First-principles data

Calculations on SnGeSi6O16 (C2/m) with rigid-ion Morse (force field) yield an average volume per atom of 9 Å³/atom. With LDA, we obtain for Pb replacing Sb (Pb_Sb) in Ge₂InSbSe₅ (P3m1) (1 in every 4 substituted) (remark: doubtful: it includes the strain energy of another functional's geometry) a ΔE_sub of -0.8 eV. Calculations on GaAl5PAs5 (Pm) with RPBE yield a calculated largest gap near EF of 1.438 eV and a calculated energy of the lowest unoccupied state relative to the highest occupied state of 1.438 eV. With LDA, we obtain for a sheet of VSnS2Se2 (Pm) (1 layer) a net spin moment of 0.1 μB/atom.